Calculated properties

| Crystal | Case | Theory | Remark | Result |
|---|---|---|---|---|
| N(CH3)3 on Al-terminated ZrAl3(110) with the ZrAl₃-type (D0₂₃) structure | - | RPBE//rev-vdW-DF2 | the same calculation in rev-vdW-DF2 missed its lab check | adsorption energy, with more negative values meaning stronger binding -0.39 eV; formation energy w.r.t. CH4(g) + NH3(g) + H2(g) 2.78 eV |
| atomic N adsorbed on GaN(0001), with H on three in four of the top Ga atoms | coverage 0.95 per nm² | HSE06-D3//r2SCAN+rVV10 | not checked against measurements; the slab has an unscreened polarization field; at best metastable, as a reacted form is lower in r2SCAN+rVV10; a bond of the surface opens | Ead (negative values indicate attraction to the surface) -1.40 eV; adsorption energy referenced to half a gas-phase N2 molecule 3.51 eV |
| Hf(NEtMe)4 adsorbed on hydroxylated β-Ga2O3(010), with 5.8 terminal OH and 5.8 bridging OH per nm² | coverage 0.49 per nm², intact | ωB97M-V//r2SCAN+rVV10 | not checked against measurements; at best metastable, as a reacted form is lower in r2SCAN+rVV10 | Ead (negative values indicate attraction to the surface) -1.59 eV |
| Al(CH3CH(CH2)CH3)3 adsorbed on Al-terminated θ-CuAl2(001) precovered with 1.6 hfac per nm² | 1.83 nm² cell, hfac: hexafluoroacetylacetonate | rev-vdW-DF2 | this method missed its lab check on clean surfaces; the surface itself rearranges; it may split as it lands | adsorption energy, with more negative values meaning stronger binding -0.85 eV |
| HCHO adsorbed on Ru(0001) precovered with 2.5 acac per nm² | 1.59 nm² cell, acac: acetylacetonate | rev-vdW-DF2 | this method missed its lab check on clean surfaces | adsorption energy, with more negative values meaning stronger binding -1.34 eV |
| CH3OH adsorbed on Mo(110) already carrying 6.2 I adatoms per square nanometre | 1.12 nm² cell | optB88-vdW//rev-vdW-DF2 | the same calculation in rev-vdW-DF2 missed its lab check on clean surfaces | adsorption energy, with more negative values meaning stronger binding -0.58 eV; shift in adsorption energy vs. the clean surface (positive if weaker) 0.29 eV |
| RhCl3 adsorbed on Rh(111) precovered with 9.9 Si per nm² | 1.01 nm² cell | optB88-vdW//rev-vdW-DF2 | the same calculation in rev-vdW-DF2 missed its lab check on clean surfaces; a bond is so stretched that an adsorbate may be little more than its pieces; it may split as it lands | adsorption energy, with more negative values meaning stronger binding -6.44 eV |
| Cl adatom on I-precovered, Al-terminated Al3Ta(110) (2.9 I/nm²) | 1.4 nm² cell | optB88-vdW//rev-vdW-DF2 | the same calculation in rev-vdW-DF2 missed its lab check on clean surfaces | adsorption energy, with more negative values meaning stronger binding -3.69 eV; shift in adsorption energy vs. the clean surface (positive if weaker) 0.21 eV |
| adsorbed SiF4 on clean GaAs(110) | coverage 0.74 per nm², intact | r2SCAN+rVV10 | this method missed its lab check | Ead (negative values indicate attraction to the surface) -0.39 eV |
| CoCp2 adsorbed on a free monolayer of WS2 | coverage 0.72 per nm², intact | r2SCAN+rVV10 | not checked against measurements; the gap nearly closes, so it's sensitive to the cell and method | Ead (negative values indicate attraction to the surface) -0.57 eV |
| Si2Cl6 adsorbate on the Co/Si-terminated CoSi(100) slab with a pre-existing Si adlayer of 13.7 atoms nm⁻² | 1.17 nm² cell | rev-vdW-DF2 | this method missed its lab check on clean surfaces | adsorption energy, with more negative values meaning stronger binding -0.61 eV |
| SiHMe3 adsorbed on bare θ-TaN(0001), ending in Ta | coverage 1.12 per nm², intact | r2SCAN+rVV10 | this method missed its lab check; the surface is metastable, as it has a lower form; at best metastable, as a reacted form is lower in r2SCAN+rVV10 | Ead (negative values indicate attraction to the surface) -1.01 eV |